First-principles data

crystal	space group	case	theory	remark	result
cubic diamond (carbon)	-	O_{C}–O_{C} complex, charge +1, spin 1/2, about Cs symmetry, nucleus: C with 4 C at 1.47 to 1.55 Å, 1.47 Å from the atom with the most spin, mean of 2 alike	r2SCAN on HSE06 geometries	in a test radical the isotropic part was over 25% off the all-electron value	isotropic HFCC for ¹³C -29.7 MHz; ¹³C anisotropic hyperfine parameter b (A∥ = a + 2b) 1.10 MHz
3C-SiC	F-43m	Zn on Si's site, 3C polytype, charge 0, spin 1, about C3v symmetry, nucleus: C with 4 Si at 1.89 to 1.90 Å, 2.96 Å from the atom with the most spin, mean of 6 alike	PBEsol on HSE06 geometries	-	isotropic HFCC for ¹³C 4.33 MHz; ¹³C anisotropic hyperfine parameter b (A∥ = a + 2b) 2.57 MHz; Voronoi spin population of the atom 0.048 electrons